clean (-111) face of ZrO2 in the monoclinic phase, etch step Br2(g) → Br (on 1 O) + Br (on 1 Zr) (Br2 breaking its Br-Br bond), 1.33 nm² cell by transition-state theory on r²SCAN+rVV10 (remark: not checked against measurements; a lower path may exist) → log10 of the rate constant of crossing the barrier in s⁻¹ (from the adsorbed state, 25 °C) 7.4, log10 of the rate constant of crossing the barrier in s⁻¹ (from the adsorbed state, 250 °C) 9.5, log10 of the rate constant of crossing the barrier in s⁻¹ (from the adsorbed state, 600 °C) 10.6
A-type lanthanum oxide, oxygen-site nitrogen (N_O), net spin 2 μB at charge +3 and 1 μB at charge +2 by DFT (r2SCAN) (remark: one charge is never the lowest (negative U); this method missed its lab check) → transition level above valence band (+3/+2) 0.88 eV, transition level below conduction band (+3/+2) 3.34 eV
amorphous SiO2 slab with an areal density of 4.1 OH per nm², etch step (*O)SiF3 + HF(g) + NH3(g) → *OH + NH3(g) + SiF4(g) (HF breaking the last Si-O back bond, with NH3 as the proton's relay; once the site has reacted with 1 HF), at a site where one Si atom starts bonded to F at 1.56, F at 1.57, F at 1.57, O at 1.59 Å, 1.45 nm² cell by ωB97M-V//r²SCAN+rVV10 (remark: r2SCAN+rVV10 missed its lab check on barriers; a barrierless path may exist; a better way to the gas may need less; a higher saddle may lie on the way; one patch of a glass that a learned potential made; one site of one small amorphous model; the saddle covers only a later part of the step; the surface is metastable, as it has a lower form) → overall barrier (largest rise from any state to a later one, desorption included) 1.56 eV
Si2N2O (Cmc21), Al on Si's site next to interstitial H, in its lowest form at each charge by hybrid DFT (HSE06) (remark: the supercell may bias an open shell's anisotropy; not checked against measurements) → lowest principal value of the elastic dipole (positive if it expands the crystal) (charge +1, Fermi level at the valence band top) 0.8 eV, middle principal value of the elastic dipole (positive if it expands the crystal) (charge +1, Fermi level at the valence band top) 1.9 eV, highest principal value of the elastic dipole (positive if it expands the crystal) (charge +1, Fermi level at the valence band top) 4.5 eV
Si0.5Ge0.5(100) with every Si–Ge dimer saturated by OH (on Si) and H (on Ge), adjacent dimers in a row oppositely oriented, W atom (in F5W; bonded to 5 F, and to O of the surface) of the adsorbed product of the step O-H* + WF6 → O-WF5* + HF, coverage 0.82 per nm² by r²SCAN ΔSCF on r²SCAN+rVV10 geometries (remark: not checked against measurements; one random arrangement of the alloy; the product may have lower forms; less sure, as electrons probably drifted into a level that the hole pulls down; less sure for a transition metal in a compound) → core-level W 4f7/2 binding-energy shift (relative to W bonded to 6 F in gaseous WF6) -5.66 eV, final-state (screening) part of the W 4f7/2 shift (relative to W bonded to 6 F in gaseous WF6) -3.97 eV
short-circuited Ag(001)/wurtzite AlN(0001)/Ag(001) capacitor, 8 cation planes thick, fcc Ag strained to fit the film, abrupt single-domain model, at the interface that the polarization points away from by r²SCAN+rVV10 (remark: not checked against measurements; the electrode is strained by up to 7.0%; an electrode reconstructed) → areal density of contacts from the film's N to the electrode's Ag 13.7 per nm², shortest length of contacts from the film's N to the electrode's Ag 2.18 Å, mean length of contacts from the film's N to the electrode's Ag 2.30 Å, areal density of contacts from the film's Al to the electrode's Ag 18.9 per nm², shortest length of contacts from the film's Al to the electrode's Ag 2.87 Å, mean length of contacts from the film's Al to the electrode's Ag 3.01 Å
perovskite BaTiO3/CaTiO3 (111) superlattice, 1 and 1 cation planes in turn, stress-free, space group R3, pseudocubic axes a ≤ b ≤ c by DFT (PBEsol) (remark: not checked against measurements) → mean polar displacement of Ti along a 0.107 Å, mean polar displacement of Ti along b 0.107 Å, mean polar displacement of Ti along c 0.107 Å
amorphous Ga-Zn mixed oxide with a molar Ga-to-Zn ratio of 1:2, Ga atom (neighbours O at 1.82, 1.82 and 1.88 Å; H at 1.58 Å; nearest metal Zn at 3.07 Å; 1.58 Å from the defect) at an O vacancy holding one H (charge 0; as H on metal; the missing O was bonded to 2 Ga and 1 Zn; nearest metals Ga at 1.7 Å, Ga at 2.0 Å, Zn at 2.1 Å, Zn at 2.5 Å and Zn at 3.4 Å) by DFT (r2SCAN) (remark: a learned potential made the glass; this form is never the stable one in HSE06) → net s spin on the atom (in its PAW sphere) 0.015 electrons, net p spin on the atom (in its PAW sphere) 0.021 electrons, net d spin on the atom (in its PAW sphere) 0.004 electrons